{"formula": "tetragonal Au₂LaZn₂", "sg": "I4/mmm, no. 139", "case": "(100) face, 8.2 Å slab", "xc": "WC", "work function φ [eV]": 3.04}
{"formula": "rhombohedral Mo₂V₂W", "sg": "R3̄m, no. 166", "case": "(101̄1) face, 10.8 Å slab", "xc": "DFT (PBEsol)", "work function φ [eV]": 3.70}
{"formula": "orthorhombic CuMo₅Nb₆", "sg": "Immm, no. 71", "case": "(001) face, 6.7 Å slab", "xc": "HSE06 hybrid DFT", "work function φ [eV]": 4.91}
{"formula": "hexagonal CsPo", "sg": "P6₃/mmc, no. 194", "case": "(112̄0) face, 12.4 Å slab", "xc": "TASK", "remark": "doubtful", "work function φ [eV]": 2.67}
{"formula": "tetragonal Ca₂Cu₄Mg", "sg": "I4/mcm, no. 140", "case": "(101) face, 9.0 Å slab", "xc": "r2SCAN meta-GGA", "work function φ [eV]": 3.42}
{"formula": "orthorhombic MoTa₂Ti", "sg": "Immm, no. 71", "case": "(010) face, 6.9 Å slab", "xc": "MS-B86bl", "work function φ [eV]": 4.60}
{"formula": "tetragonal Al₂CuIrRu₂", "sg": "P4/mmm, no. 123", "case": "(101) face, 8.4 Å slab", "xc": "r2SCAN meta-GGA", "work function φ [eV]": 4.29}
{"formula": "hexagonal CaPd₂Sn", "sg": "P6₃/mmc, no. 194", "case": "(101̄0) face, 7.9 Å slab", "xc": "HSE12", "work function φ [eV]": 3.40}